First-principles data

## one O atom on free-standing monolayer 1H-MoS2 with O in place of one S of the upper face
r2SCAN+rVV10 results
remark: bonds of the sheet break open; the atom probably desorbs more easily than it passes; changing places with one of the sheet's atoms may be far easier
zero-point correction to the barrier to pass through the sheet from where it lands (from above): 0.00 eV

## the aqueous cleavage of the Ga-O bond of Ga(OH)2(H2O)-OGa(OH)2(H2O) (a cluster model of Ga2O3) by HBr, 3 further explicit waters, etchant at 1 mol/L, its parts already together, a path on which the metal first binds the new group
ωB97M-V/C-PCM//B3LYP-D4 results
remark: this method missed its lab check; in ωB97M-V/SMD it lies below a neighboring minimum, so is no barrier from that side; includes the metal's uptake of water; the metal may hold too few waters; forms with a further bridge, which can be much lower, were left out
ΔG of TS1 for Ga-Br bond formation at 25 °C with respect to the separate reactants: -29.8 kJ/mol

## amorphous ternary oxide containing indium and gallium in a mole ratio of 3 to 1, O atom (bonded to 3 In and 1 Ga; to 3 In without the defect; 3.04 Å from the defect) at an O vacancy holding one H (charge -1; as H on metal; the missing O was bonded to 3 In and 1 Ga; nearest metals In at 2.1 Å, Ga at 2.2 Å, In at 2.5 Å, In at 2.7 Å and In at 3.7 Å)
HSE06 on r2SCAN geometries results
remark: such values missed their lab check; a learned potential made the glass; it may ionize in a larger cell; metals trap two of the electrons, and in HSE06 such forms are almost never as stable as charge +1
¹⁷O quadrupolar coupling constant C_Q: -3.18 MHz

## elementary step BHOCH(CH2N(CH3)2)(CH3)* → BH* + dmap* over Cu(111), dmap: 1-dimethylamino-2-propoxide
optB88-vdW//rev-vdW-DF2 results
remark: the same calculation in rev-vdW-DF2 missed its lab check
activation energy (Ea) relative to the adsorbed reactant state: 1.50 eV

## H/Al(110) with 8.9 H atoms nm⁻² adsorbed on the originally clean surface, removal of one surface atom as AlH3(g), cell area 0.90 nm²
RPBE//r2SCAN+rVV10 results
remark: not checked against measurements; a rebuilt layer, which a real surface needn't reach; an upper bound
ΔE_removal at the most favorable site found, with any ligands drawn from the surface: 0.93 eV

## amorphous Ga2O3, Ga atom (bonded to 5 O at 1.86 to 2.03 Å), defect-free, quenched sample 4
r2SCAN with semicore states results
remark: such values missed their lab check; a learned potential made the glass
gallium-71 quadrupolar coupling C_Q: 12.4 MHz

## amorphous In-Ga-Zn oxide (In:Ga:Zn = 3:1:1), In atom (bonded to 5 O; 3.25 Å from the defect) at interstitial H (charge -1; as H on metal; nearest metals In at 1.8 Å, Ga at 1.9 Å, In at 2.8 Å, In at 3.0 Å and In at 3.2 Å)
r²SCAN results
remark: not checked against measurements; a learned potential made the glass; usually not the lowest form at this charge; without the cell's charged background, about 0.2 eV higher per unit of positive charge; with the core hole its sign may differ
initial-state In 1s binding energy relative to the average for indium in the defect-free film: -0.24 eV
initial-state In 1s core-level binding energy shift relative to the same atom in the defect-free structure: 0.01 eV

## protonolysis reaction TiF4 + HN(CH3)2 → Ti(N(CH3)2)F3 + HF in the gas phase
CCSD(T)//ωB97X-D3(BJ) results
remark: the same calculation in ωB97M-V missed its lab check on transition metals' reaction enthalpies
298 K reaction enthalpy: 55.3 kJ/mol